orthorhombic Nd4 O4 Se3 (space group #38), at 600 K by r2SCAN -> cutoff frequency for 50% of the phonon heat transport 54 1/cm, cutoff frequency for 90% of the phonon heat transport 316 1/cm
monoclinic As1 S3 Te1 (space group #14) by r2SCAN+rVV10 (remark: has imaginary modes; without LO-TO splitting) -> maximum zone-center phonon frequency (no LO-TO splitting) 368 1/cm
orthorhombic Ge1 S1 (space group #44) by r2SCAN and r2SCAN+rVV10 -> highest infrared-active longitudinal optical mode frequency 339 1/cm
CdI2-type GeI2 (space group P-3m1) by r2SCAN+rVV10 and r2SCAN -> ν of the strongest IR band 60 1/cm, IR intensity of the most intense mode 794 km/mol, sum of IR intensities 845 km/mol, highest infrared-active longitudinal optical mode frequency 188 1/cm
rhombohedral Cu3 S1 Ta1 Te3 (space group #160) by r2SCAN+rVV10 and r2SCAN -> ν of the strongest IR band 398 1/cm, IR intensity of the most intense mode 141 km/mol, sum of IR intensities 223 km/mol, highest infrared-active longitudinal optical mode frequency 403 1/cm
tetragonal In2 Se1 Sn1 (space group #122), at 600 K by r2SCAN+rVV10 -> force from third-order IFCs as % of that from second-order IFCs at classical thermal displacements 30, Γ_4ph as a percentage of Γ_total for heat-carrying phonons 31, percentage contribution of tunneling to thermal conductivity 8
CaO3 (space group Aea2) by r2SCAN (remark: signs depend on the cell's orientation) -> piezoelectric charge constant (d15) 6.9 pC/N, piezoelectric charge constant (d24) 11.9 pC/N, piezoelectric charge constant (d31) 4.1 pC/N, piezoelectric charge constant (d32) 8.3 pC/N, piezoelectric charge constant (d33) -13.0 pC/N
orthorhombic Bi3 Mn1 Rh1 (space group #65) by PBEsol -> current-weighted electron mean free path at 300 K 4.5 nm, current spin polarisation magnitude abs(P) 0.0 %